Calculated properties

With r2SCAN, we obtain for NaAc2PtO6 (P21/c) a heat of formation of -2.4 eV/atom. With r2SCAN+U, we obtain for CsKPuF6 (P-31c) a n(Cs 5p) per atom summed over filled states of 6.0, an occupied Cs 5p band center relative to the valence band maximum of -6.03 eV, a n(K 3p) per atom summed over filled states of 6.0, an occupied K 3p band center relative to the valence band maximum of -11.18 eV, a n(Pu 6d) per atom summed over filled states of 1.1 and an occupied Pu 6d band center relative to the valence band maximum of -3.59 eV.